Computed values

compound; space group; system; functional; remark; result
potassium yttrium tin oxide (KYSn₂O₆); P4/mmm, no. 123; -; HSE06@PBE; -; calculated VBM–CBM gap 2.8 eV
MgZnBi4O12; Pm; -1.6% biaxial strain in the (001) plane; r2SCAN+D3(BJ); -; calculated VBM–CBM gap 0.3 eV
Ge5SnN8; I-4; -; SevenNet-l3i5+D3(BJ) (machine-learned potential); -; formation energy from the elements -0.1 eV atom⁻¹
SnGeS2; R-3m; -; SevenNet-l3i5 (machine-learned potential); -; "Voigt–Reuss–Hill shear modulus 28.23 GPa; aggregate Young's modulus Y (VRH) 73.05 GPa; c11 93.65 GPa; c12 34.81 GPa; c13 47.86 GPa; c33 82.63 GPa"
3R-copper indium oxide; -; (0001) biaxial strain, ε = +0.75%; DFT-PBE; -; relative change in the (0001) interplanar spacing -0.458 %
Hf2SnS6; P-3m1; on the lattice of Hf2SnSe6; PBE+D3(BJ); -; calculated VBM–CBM gap 1.1 eV
gold bismuth sulfide (AuBiS₂); P3m1, no. 156; -; DFT-PBE; without LO-TO splitting; highest Γ-point phonon frequency 218 1/cm
WC-type vanadium nitride; -; -; DFT (r2SCAN); -; lowest q = 0 optical phonon frequency ν_opt (minus sign if imaginary) 556.9 1/cm
yttrium aluminum selenide (YAlSe₃); R3̄c, no. 167; -; DFT-PBE; doubtful: it includes the strain energy of another functional's geometry; formation energy from the elements -1.2 eV atom⁻¹
Sc3Hf2N3O4; Immm; on the lattice of Sc3Ti2N3O4; DFT-PBEsol; -; calculated VBM–CBM gap 0.0 eV
ordered Ta₀.₅Nb₀.₅P; Pmm2, no. 25; +3.6% [001]/[010] shear strain; DFT-PBEsol; doubtful; mean magnitude of the group velocity on the Fermi surface 3.360 10⁵ m/s
ordered Mg₀.₂₅Zn₀.₇₅O; Amm2, no. 38; under uniaxial strain of -1% in the [100] direction; DFT-PBEsol; -; "cell parameter a 3.231 angstrom; lattice parameter b 7.835 angstrom; c lattice constant 7.826 angstrom; density 4.769 g/cc; mean distance to the closest neighbouring atom 1.942 angstrom; shortest center-to-vertex distance in the Zn coordination polyhedron 1.938 angstrom"
tungsten ditelluride; -; nanosheet, isotropic in-plane strain of +0.8%; DFT-PBE; without LO-TO splitting; highest Γ-point phonon frequency 239 1/cm
LiSr4Mg; I422; +1.5% biaxial strain in the (100) plane; DFT-PBEsol; -; calculated VBM–CBM gap 0.0 eV
CoZnO2; P3m1; -3% biaxial strain in the (0001) plane; DFT (LDA); not the ground state; relative change in the (0001) interplanar spacing 3.572 %
hafnium tungsten nitride (HfWN₂); P6̄m2, no. 187; under uniaxial strain of -1.5% in the [11̄00] direction; DFT-PBEsol; -; average volume per atom 11 A^3/atom
sodium silver iodide (Na₂AgI₃); P3̄m1, no. 164; -; MACE-MPA-0 (machine-learned potential); without LO-TO splitting; highest Γ-point phonon frequency 184 1/cm
inverse perovskite Ca₃PbO; -; -; AM05; doubtful; lowest q = 0 optical phonon frequency ν_opt (minus sign if imaginary) 98.49 1/cm
lead tin iodide (PbSnI₄); -; nanosheet; hybrid DFT (HSE06); -; calculated minimum direct band gap 3.223 eV
L12-ordered Pt₃Ni; -; -; rSCAN; -; "DOS near E_F (about ±0.2 eV) 1.328 states/eV per atom; near-E_F spin polarization -45.14 %; largest local magnetic moment (spin contribution) 0.990 μ_B"
ordered SnS₀.₅Te₀.₅; Pm, no. 6; (010) in-plane biaxial strain of +1.5%, no out-of-plane cell relaxation; hybrid DFT (HSE06); -; calculated VBM–CBM gap 0.0 eV
rutile-type zinc fluoride; -; under uniaxial strain of +1.5% in the [001] direction; PBE+D3; -; "strain energy per atom 0.885 meV per atom; uniaxial stress (tension positive) 1.623 GPa"
NaTiNBr; R3m; +2% biaxial strain in the (11-20) plane; CHGNet 0.3.0 (machine-learned potential); -; "strain energy per atom 3.400 meV per atom; mean biaxial stress (tension positive) 1.671 GPa"
IrRuGeSi; Pmn21; -; PET-OMat-S (machine-learned potential); without LO-TO splitting; highest Γ-point phonon frequency 384 1/cm